Calculated properties

- clinopyroxene ZnSiO3 (C2/c): r²SCAN net moment 0.00 μB/atom
- Lu₂Zn₃P₄ (P6₃/mmc): r²SCAN calculated least direct gap 1.50 eV